compound & symmetry & case & theory & remark & result \\
\hline
ScPt$_2$Zn & I4/mmm, No. 139 & neutral Pt-on-Zn antisite defect, vs. pure elements, 32 atoms/cell & PET-OMat-S (machine-learned potential) & - & defect formation enthalpy ΔH$_f$ -0.1 eV \\
HfZrCo$_2$Zn & Imm2, No. 44 & - & GGA-PBEsol & doubtful: it relaxed to a cell whose proportions differ from the given one's by over 8% & density of states within about 0.4 eV of the Fermi energy 0.864 states/eV per atom; formation energy referenced to the Immm phases of Hf$_2$Co$_2$Zn and Zr$_2$Co$_2$Zn 1.549 meV atom⁻¹ \\
rock-salt TiC & - & Pd dopant on a Ti site, 1/16 substitution & GGA-PBEsol & - & density of states within about 0.4 eV of the Fermi energy 0.169 states/eV per atom \\
Pd2AuTe6 & P-31m & neutral H interstitial, 27-atom cell, from the pure elements & GGA-PBEsol & - & defect formation enthalpy ΔH$_f$ 0.8 eV \\